Simulation summary

Within hybrid DFT (HSE06), YWO4 [Cmmm] is found to have a Debye temperature ΘD from the average sound velocity of 475.1 K. HfRhNiZn [I-4m2] was studied in hybrid DFT (HSE06), where its Debye temperature ΘD from the average sound velocity equals 326.6 K. Within DFT (r2SCAN), CsRb2WO3F3 [R3, rhombohedral] is found to have a Debye temperature ΘD from the average sound velocity of 206.9 K. Within DFT-PBEsol, TaFeCoPb [F-43m, cubic] is found to have a Debye temperature ΘD from the average sound velocity of 299.4 K. In3P2As [P-4m2, tetragonal] was studied in DFT-PBEsol, where its Debye temperature ΘD from the average sound velocity equals 273.1 K. Within DFT-PBEsol, Mg2Cd2S3Se [R3m, rhombohedral] is found to have a Debye temperature ΘD from the average sound velocity of 243.1 K. Within DFT-PBEsol, Ti2Ge5C7 [R3m] is found to have a Debye temperature ΘD from the average sound velocity of 602.0 K. Within DFT (r2SCAN), PtO [P42/mmc] is found to have a Debye temperature ΘD from the average sound velocity of 257.9 K.